When KGaSb4 (space group No. 62) (temperature: 300) is calculated with Boltzmann equation in r²SCAN+rVV10, the average lattice thermal conductivity at 300 K from the Boltzmann transport equation with r2SCAN is 1.66 W/(m·K), the lattice thermal conductivity along the least conductive direction at 300 K (BTE, r2SCAN) is 0.72 W/(m·K), the lattice thermal conductivity anisotropy ratio κ_max/κ_min at 300 K (BTE, r2SCAN) is 4.88, the mean relative phonon linewidth at 300 K (BTE, r2SCAN) is 1.46 % and the coherence fraction κC/(κP + κC) at 300 K from r2SCAN BTE calculations is 4.58 %.
We ran r2SCAN on Sc6Ti2O13 (space group No. 38) and found that its largest squared coupling factor of the longitudinal thickness mode is 0.6 %, its piezoelectric charge coefficient d33 along the direction of its maximum is 4.0 pC/N, its largest e33 over all crystal orientations is 0.54 C m⁻², its maximum effective transverse piezoelectric coefficient e31,f is 0.41 C m⁻², its maximum piezoelectric voltage constant g33 is 20.1 mV m/N and its highest thin-film figure of merit for energy harvesting (e31,f²/ε) is 1.3 GPa.
When the (20-21) surface of MgHf3B8 (space group No. 191) is calculated with r2SCAN, the surface energy σ is 2.78 J m-2.
When the (010) surface of BiAsO3 (space group No. 14) is calculated with r²SCAN+D4, the surface energy σ is 0.29 J m-2.
When L12 CoPd3 is calculated with r2SCAN, the E_f is 0.01 eV per atom.
When SbAsO3 (space group No. 14) is calculated with Meep, on r²SCAN+rVV10 with the gap of HSE06, the wire-grid polarisation extinction ratio for 193 nm light is 48.1 dB and the wire-grid polarizer transmittance at 193 nm is 27 %.
When CoAl5(BO3)6 (space group P-3) is calculated with r2SCAN, the net spin moment is 0.00 μB per atom.
We ran HSE06, on the structure from r²SCAN+rVV10 on CuCrS2 (space group R3m) and found that its high-frequency dielectric constant (HSE06) is 9.23.
We ran r2SCAN on Na3CaB6C6 (space group No. 149) and found that its ρ is 2.44 g cm⁻³, its decomposition energy ΔEd (compound minus competing phases) is 107 meV/atom, its atomization energy per atom is 5.66 eV per atom and its electronic DOS g(EF) is 0.15 per eV per atom.
We ran HSE06 with spin-orbit coupling where it matters, over all directions on ZnInNS (space group No. 31) and found that its effective mass of electrons is 0.15 m_e.
When AgAlSi2As2P2 (space group No. 81) is calculated with HSE06, the calculated bandgap is 1.65 eV.
We ran r²SCAN+U on V2WO6 (space group No. 162) and found that its ρ is 6.85 g cm⁻³ and its decomposition energy ΔEd (compound minus competing phases) is 47 meV/atom. Experimentally, V2WO6 (P42/mnm) has a density of 6560 kg/m³.
When LuNi7O12 (space group No. 204) is calculated with r²SCAN+DMFT at 600 K with no U on the anions, paramagnetic, from the conductivity under 0.5 eV, the plasma energy ħω_p from σ1(ω) below 0.5 eV in dynamical mean-field theory is 3.14 eV.
When RbNaHgSnTe4 (space group C2) is calculated with r2SCAN, the net spin moment is 0.00 μB per atom.
We ran r²SCAN+rVV10 on the (210) surface of PbTe3 (space group P4/mmm) and found that its work function Φ is 4.33 eV.
We ran r2SCAN on ordered Mg0.5Zn0.5CoIn2 (space group No. 58) and found that its E_f is -0.05 eV per atom.
When Sc4TiN4 (space group I4/m) is calculated with r2SCAN, the modulus of rigidity (G) is 124 GPa and the Young modulus is 301 GPa.
We ran a learned potential, in random cells that it relaxed and DFT didn't on YHfN2 (space group No. 166) (pair: Hf Y) and found that its MLIP ordering energy (MLIP-relaxed cells, no DFT relaxation) is 43 meV/atom.
When BeB2ON2 (space group No. 36) (temperature: 300, grain: 20) is calculated with HSE06, the lattice thermal conductivity (LTC) along the highest-LTC direction, HSE06-BTE, 300 K is 206.76 W/(m·K), the Tr(κL)/3 of the isotope-pure crystal at 300 K from the phonon Boltzmann equation with HSE06 is 198.97 W/(m·K), the relative contribution of four-phonon processes to the scattering of heat-carrying modes at 300 K, from the Boltzmann transport equation with HSE06 is 3.4 %, the HSE06 BTE mean free path Λ50 at 50% thermal conductivity accumulation at 300 K is 137.6 nm, the κL along a at 300 K (HSE06, BTE) is 138.10 W/(m·K) and the κL along b at 300 K (BTE, HSE06) is 206.76 W/(m·K).
When KCdWTe2Cl3 (space group R3) is calculated with r²SCAN+rVV10, the net spin moment is 0.00 μB per atom.
We ran r2SCAN on lead(II) titanate (PbTiO3) (space group No. 167) and found that its calculated bandgap is 1.87 eV.
When Y4InS3 (space group No. 221) is calculated with r2SCAN, the ρ is 4.99 g cm⁻³, the decomposition energy ΔEd (compound minus competing phases) is 74 meV/atom and the electronic DOS g(EF) is 0.26 per eV per atom.
We ran r²SCAN+rVV10 on InBO2 (space group No. 187) and found that its net spin moment is 0.00 μB per atom.
When As2Te2Se (space group P21) is calculated with rev-vdW-DF2, the net spin moment is 0.00 μB per atom.
We ran r2SCAN on the (110) surface of caesium aluminate (CsAlO2) (space group No. 227) and found that its surface energy σ is 1.05 J m-2.
When ordered Rb0.125K0.875TaO3 (space group No. 221) is calculated with r2SCAN, the cell volume per atom is 12.8 Å^3/atom.
We ran HSE06+D3 on BONH2 (space group No. 4) and found that its net spin moment is 0.00 μB per atom.
When Fe5TiO9 (space group No. 9) is calculated with r²SCAN with the gap of HSE06, with independent particles, the Im(ñ) of the film at 193 nm is 1.33 and the film refractive index at 193 nm is 2.02.
When KSiAsTe (space group No. 29) is calculated with r2SCAN, the high-frequency relative permittivity is 6.21, the minimum optical phonon frequency at q = 0 is 32 cm-1, the highest optical phonon frequency for q → 0 including the nonanalytic term is 412 cm-1 and the average frequency ω_avg of the polar lattice vibrations is 124 cm-1.
When ordered MgTe0.5S0.5 (space group No. 33) is calculated with HSE06, the calculated bandgap is 3.66 eV.
When beta-brass (CuZn) (space group Pm-3m) is calculated with r²SCAN+rVV10, for its lowest face, the specific surface energy is 1.62 J m-2 and the workfunction ϕ is 4.86 eV.
We ran r2SCAN on LaBeSi (space group No. 194) and found that its net spin moment is 0.19 μB per atom.